First-principles data

monoclinic (P21/c) Hf0.5Zr0.5O2 with uncompensated vacancies on 1.56% of the O sites, clamped to the polar phase's (111) plane at -2% biaxial strain, in its own lowest orientation, one quasi-random Hf16Zr16O63 cell
functional: r2SCAN+rVV10
remark: the monoclinic phase is strongly distorted
ρ: 8.017 g/cm³
effective frequency of the polar phonons: 321 cm⁻¹

solid Rh(C8H12)(C7H7O) (C8H12 has SMILES CC1=C(C)C(C)=C1C, C7H7O has SMILES CC([O-])=C1C=CC=C1), molecular solid, space group: P-1, formula units per primitive cell: 2, packing: hypothetical, from the Co analog
functional: rev-vdW-DF2
ρ: 1.572 g/cm³

amorphous Zr61Ni39, non-spin-polarized
functional: r2SCAN
remark: not checked against measurements; a learned potential made the glass
ρ: 7.21 g/cm³
density of states at the Fermi level: 0.94 states/(eV atom)

wurtzite AlN with Zr on 6.25% of the cation sites and compensating vacancies on 2.08% of the cation sites, (0001) film at -1% biaxial strain, one quasi-random Al44Zr3N48 cell
functional: r2SCAN+rVV10
ρ: 3.514 g/cm³
effective polar phonon frequency normal to the c axis: 666 cm⁻¹
c-axis effective polar phonon wavenumber: 523 cm⁻¹

solid Cu(S2CNMe2)2, crystal of discrete molecules packed in C2/c, 4 f.u. in the primitive cell
functional: rev-vdW-DF2
ρ: 1.799 g/cm³
unit-cell length along the unique axis: 19.305 Å
wavenumber of the lowest-lying optical phonon at the Brillouin zone center: 16 cm⁻¹

tetragonal (P42/nmc) HfO2 with Mg on 6.25% of the cation sites and compensating vacancies on 3.12% of the O sites, clamped to the polar phase's (111) plane at 0% biaxial strain, in its own lowest orientation, one quasi-random Hf30Mg2O62 cell
functional: r2SCAN+rVV10
remark: the tetragonal cell is distorted, and is tetragonal only on average
ρ: 10.142 g/cm³
effective frequency of the polar phonons: 221 cm⁻¹

tetragonal (P42/nmc) ZrO2 with Al on 12.5% of the cation sites and Ta on 12.5% of the cation sites, stress-free, one quasi-random Zr24Al4Ta4O64 cell
functional: r2SCAN+rVV10
remark: the tetragonal cell is distorted, and is tetragonal only on average
ρ: 6.337 g/cm³

tetragonal (P42/nmc) Hf0.5Zr0.5O2, clamped to the polar phase's (101) plane at +2% biaxial strain, in its own lowest orientation, one quasi-random Hf16Zr16O64 cell
functional: r2SCAN+rVV10
remark: the tetragonal cell is distorted, and is tetragonal only on average
ρ: 8.202 g/cm³
effective frequency of the polar phonons: 235 cm⁻¹

monoclinic (P21/c) ZrO2 with Ge on 6.25% of the cation sites and uncompensated vacancies on 3.12% of the O sites, stress-free, one quasi-random Zr30Ge2O62 cell
functional: r2SCAN+rVV10
ρ: 5.714 g/cm³
effective frequency of the polar phonons: 342 cm⁻¹

solid Ag(C9H27Si4)(C11H20N2) (C9H27Si4 has SMILES C[Si](C)(C)[Si-]([Si](C)(C)C)[Si](C)(C)C, C11H20N2 has SMILES CC(C)(C)n1[c-][n+](C(C)(C)C)cc1), crystal of discrete molecules packed in P21/c, 4 f.u. in the primitive cell
functional: rev-vdW-DF2
ρ: 1.231 g/cm³
unit-cell length along the unique axis: 16.524 Å

wurtzite-structure AlN containing 16.7 at.% zinc and 16.7 at.% zirconium relative to total cations, (0001)-oriented film at +2% biaxial strain, single Al32Zn8Zr8N48 special quasirandom structure
functional: r2SCAN+rVV10
ρ: 4.161 g/cm³
effective polar phonon frequency normal to the c axis: 559 cm⁻¹
c-axis effective polar phonon wavenumber: 441 cm⁻¹

HfO2 in the monoclinic P21/c phase, in-plane cell vectors of the polar phase's (101) plane scaled by -3% biaxial strain, own orientation of lowest energy
functional: r2SCAN+rVV10
remark: the monoclinic phase is strongly distorted
ρ: 10.204 g/cm³
effective frequency of the polar phonons: 286 cm⁻¹

Hf0.5Zr0.5O2 in the tetragonal P42/nmc structure with La replacing 12.5% of the cations, charge-balanced by vacancies on 3.12% of the O sites, -2% biaxial strain relative to the polar phase's (111) plane, lowest-energy orientation for this phase, one Hf14Zr14La4O62 SQS cell
functional: r2SCAN+rVV10
remark: the tetragonal cell is distorted, and is tetragonal only on average
ρ: 8.056 g/cm³
effective frequency of the polar phonons: 251 cm⁻¹

Ga0.75Sc0.25N (wurtzite), Al content 16.7% of cation sites, zero stress, one Ga28Sc12Al8N48 special quasirandom structure (SQS)
functional: r2SCAN+rVV10
ρ: 4.943 g/cm³
effective polar phonon frequency normal to the c axis: 561 cm⁻¹
c-axis effective polar phonon wavenumber: 488 cm⁻¹

m-phase ZrO2 (P21/c) with a germanium content of 6.25% of all cations, zero stress, one Zr30Ge2O64 special quasirandom structure (SQS)
functional: r2SCAN+rVV10
ρ: 5.806 g/cm³
effective frequency of the polar phonons: 346 cm⁻¹

AlN (wurtzite), Y content 8.33% of cation sites, (0001)-oriented film at -1% biaxial strain, single Al44Y4N48 special quasirandom structure
functional: r2SCAN+rVV10
ρ: 3.563 g/cm³
effective polar phonon frequency normal to the c axis: 651 cm⁻¹
c-axis effective polar phonon wavenumber: 582 cm⁻¹

tantalum heminitride (Ta2N) in P-3m1, no. 164, aluminum atoms randomly occupying tantalum lattice sites, 18% of Ta sites, equivalent to 12.1 per 100 total lattice sites
functional: PBEsol
mass density: 13.9 g/cm³
volume change relative to the perfect crystal with the same number of lattice sites (uncertainty at least 0.5 percentage points): -3.1 %

Al0.67Sc0.33N (wurtzite), La content 8.33% of cation sites, (0001)-oriented film at -1% biaxial strain, single Al28Sc16La4N48 special quasirandom structure
functional: r2SCAN+rVV10
ρ: 3.856 g/cm³
effective polar phonon frequency normal to the c axis: 544 cm⁻¹
c-axis effective polar phonon wavenumber: 451 cm⁻¹

Ca-Nb co-doped m-ZrO2 (P21/c), 3.12 cat% Ca and 6.25 cat% Nb, zero stress, one Zr29Nb2CaO64 special quasirandom structure (SQS)
functional: r2SCAN+rVV10
ρ: 5.787 g/cm³
effective frequency of the polar phonons: 342 cm⁻¹

VSi2 in P6222, antisite disorder, long-range order parameter 0.76, where 1 is ordered and 0 random
functional: PBEsol
mass density: 4.65 g/cm³
volume change relative to the perfect crystal with the same number of lattice sites (uncertainty at least 0.5 percentage points): 2.2 %

titanium(III) nitride (TiN) in Fm-3m, no. 225, vacancies created by randomly removing Ti atoms, 24% of Ti sites, equivalent to 12.0 per 100 total lattice sites
functional: PBEsol
mass density: 4.54 g/cm³
volume change relative to the perfect crystal with the same number of lattice sites (uncertainty at least 0.5 percentage points): -1.3 %

Hf0.5Zr0.5O2 with the monoclinic P21/c structure, Mg acceptors on 3.12% of the cation sublattice, O-site vacancies (1.56%) providing charge compensation, +1% biaxial strain relative to the polar phase's (001) plane, lowest-energy orientation for this phase, one Zr16Hf15MgO63 SQS cell
functional: r2SCAN+rVV10
ρ: 7.714 g/cm³
effective frequency of the polar phonons: 338 cm⁻¹

solid Zn4(C4H10NO)3(OMe)(Me)4 (C4H10NO has SMILES CCN([O-])CC), molecular crystal, space group R3, 1 formula unit per primitive cell
functional: rev-vdW-DF2
ρ: 1.576 g/cm³
lattice constant a: 11.337 Å
lattice constant c: 17.528 Å
wavenumber of the lowest-lying optical phonon at the Brillouin zone center: 32 cm⁻¹

cobalt monosilicide (CoSi) in P213, no. 198, carbon atoms randomly occupying silicon lattice sites, 12% of Si sites, equivalent to 6.2 per 100 total lattice sites
functional: PBEsol
mass density: 6.82 g/cm³
volume change relative to the perfect crystal with the same number of lattice sites (uncertainty at least 0.5 percentage points): -1.9 %